DFT-r2SCAN predicts that an O atom (bonded to 2 In, 1 Ga and 1 Zn; to 1 In, 1 Ga and 1 Zn without the defect; 3.11 Å from the defect) at interstitial H (charge -1; as a hydroxyl; nearest metals Zn at 2.3 Å, Ga at 2.4 Å, Zn at 2.9 Å, In at 2.9 Å and Ga at 3.0 Å) in amorphous In-Ga-Zn oxide (In:Ga:Zn = 1:2:1) (remark: such values missed their lab check; a learned potential made the glass; metals trap two of the electrons, and in HSE06 such forms are almost never as stable as charge +1; includes a lasting rearrangement of the glass) has a quadrupole coupling C_Q of ¹⁷O of 3.96 MHz and a field-gradient asymmetry η of 0.46.

r²SCAN+rVV10 gives tBuOH adsorbed on bare C54-TiSi2(001) (coverage 0.64 per nm², intact) (remark: the thin slab distorts; the surface is metastable, as it has a lower form) a net Bader charge on the adsorbate of -0.03 e and a work function change on adsorption of -0.67 eV.

RPBE predicts that Zn at the coincidence interface of Cu(111) with Ta-terminated trigonal Ta2N(0001) (one solute atom per 0.72 nm², matched at 13:9 surface cells, rotated by 13.9°, Ta2N strained by -1.2% and -1.2%) (remark: the same calculation in r2SCAN missed its lab check; an idealized interface, with no sites tried inside the Ta2N; the conductor would break within itself first) has a Rice-Wang change in the work of separation per solute atom (negative if embrittling) (solute on the Ta2N fracture surface) of -0.06 eV.

rev-vdW-DF2 gives the reaction Ni(dmap)* → Ni* + dmap* on Ni(111) (dmap: 1-dimethylamino-2-propoxide) (remark: this method puts whole depositions too far uphill) a reaction energy (each species adsorbed separately) of 0.31 eV.

PBEsol on HSE06 geometries gives Ti in an interstitial position in β-Si3N4 (charge +1, spin 3/2, about S6 symmetry, nucleus: Si with 4 N at 1.73 to 1.74 Å, 4.53 Å from the atom with the most spin, mean of 6 alike) a net spin on the atom (in its Voronoi cell) of 0.004 electrons.

DFT-PBEsol predicts that monoclinic Hf0.5Zr0.5O2 (P21/c) alloyed with Sn at 18.8% of the metal sites (stress-free, one quasi-random Hf13Zr13Sn6O64 cell) (remark: not checked against measurements) has a shortest edge of the pseudocubic cell of 5.120 Å, a middle edge of the pseudocubic cell of 5.164 Å and a longest edge of the pseudocubic cell of 5.322 Å.

r²SCAN+rVV10 gives Mo(NMe2)4 adsorbed on Mo(110), with half a layer of O in threefold hollows (2×1) (coverage 0.89 per nm², intact) a deformation energy of the surface of 0.74 eV, a deformation energy of the adsorbate of 2.45 eV, an interaction energy of the deformed adsorbate and surface of -5.95 eV and a nonlocal dispersion term of the adsorption energy of -1.37 eV.

r²SCAN-D4//ωB97X-D3(BJ) predicts that the gas-phase ion-pair formation e⁻ + IrCp(CO)(CNMe) → IrCp(CO)⁺ + CNMe⁻ (as loosely held pieces) + e⁻ (CNMe: methyl isocyanide) (remark: not checked against measurements) has a thermochemical threshold energy at 0 K of 10.26 eV.

PBEsol on rescaled r²SCAN geometries gives a free-standing 0.66 nm thick (111) film of ZrN (Fm-3m, No. 225) (5 atomic layers, both faces Zr-terminated, 300 K, current along [1-21]) (remark: not checked against measurements) a ballistic conductance per width of 5.81 G₀/nm, a ballistic conductance per cross-sectional area of 0.686 ×10¹⁵ S/m², a ratio to the bulk's ballistic conductance per area of 0.596, a ratio to the bulk's conductivity (at the same constant relaxation time) of 0.188 and a share of the ballistic conductance in the majority spin channel of 34 %.

transition-state theory on optB88-vdW//r²SCAN+rVV10 gives the reaction Ru(tmm)(CO)3 → Ru(tmm)(CO)2* + CO (Ru(tmm)(CO)3 = tricarbonyl(trimethylenemethane)ruthenium) at a full inhibitor layer of bis(dimethylamino)dimethylsilane (bound by SiMe2(NMe2)2 + H* → SiC4H12N* + C2H7N; 1.9 per nm²), less one molecule per cell, on disordered RuO2 layer on Ru(0001), with 3.8 OH per nm² (a model of ruthenium's native oxide) (1.57 nm² cell, gas at 10 Pa) (remark: not checked against measurements; an unconfirmed saddle; its electronic state is in doubt; one patch of a glass that a learned potential made; with estimated vibrations) a log10 of the rate constant of the reaction from the adsorbed state in s⁻¹ (250 °C) of -1.8.

ωB97M-V//r²SCAN+rVV10 predicts that the etch step *In + *OH + HF(g) + NH3(g) → *In-F + H2O(g) + NH3(g) (HF turning OH into H2O, with NH3 as the proton's relay, with its F going to In) on amorphous InGaZnO4 with 6.9 OH per nm² (1.16 nm² cell) (remark: not checked against measurements; a barrierless path may exist; a better way to the gas may need less; a higher saddle may lie on the way; one patch of a glass that a learned potential made; other bonds change too; the saddle covers only a later part of the step; the surface is metastable, as it has a lower form) has an overall barrier (largest rise from any state to a later one, desorption included) of 1.47 eV.

B2GP-PLYP-D3(BJ)//ωB97X-D3(BJ) predicts that the RuOF⁻ + F dissociation channel of electron attachment to an isolated RuOF2 molecule (remark: not checked against measurements; a ground state's spin is unsure) has a thermochemical threshold energy at 0 K of 2.40 eV.

DFT-r2SCAN gives interstitial F in wurtzite GaN (P63mc) (charge +1, atom: N with 1 F at 1.52 Å and 3 Ga at 1.96 to 2.00 Å, 1.5 Å from the defect) a Bader charge of N (ground state) of -0.81 e and a change in the Bader charge of N (from the perfect crystal) of 0.80 e.

DFT-HSE06 predicts that interstitial P in zincblende InP (charge +2, spin 1/2, about C3v symmetry, nucleus: P with 1 P at 2.34 Å and 4 In at 2.63 to 2.75 Å, 2.34 Å from the atom with the most spin, mean of 3 alike) (remark: this charge is never the stable one; the isotropic part lacks core polarization) has an isotropic ³¹P hyperfine coupling a of 60.1 MHz and an axial ³¹P hyperfine coupling b (A∥ = a + 2b) of 25.1 MHz.

scalar-relativistic r²SCAN predicts that a single gas-phase pair of neutral Kr and Sr atoms (lowest electronic state found, the interaction energy over the bare nuclei's repulsion) (remark: not checked against measurements) has a screening function (3.5 Å apart) of 2.44e-05, a screening function (3.75 Å apart) of 1.66e-05 and a screening function (4 Å apart) of 1.08e-05.

DFT-r2SCAN predicts that an O atom (bonded to 1 In and 2 Ga at 1.83 to 2.18 Å) in amorphous multicomponent oxide with In, Ga and Zn cations in a mole ratio of 1:1:4 (defect-free, quenched sample 4) (remark: such values missed their lab check; a learned potential made the glass) has a quadrupole coupling C_Q of ¹⁷O of 4.87 MHz and a field-gradient asymmetry η of 0.63.